Calculated properties

WC run on BeZnS₂ in Cm, (112̄0) slab, film 5.4 angstroms in thickness finished: ionization energy = 6.26 eV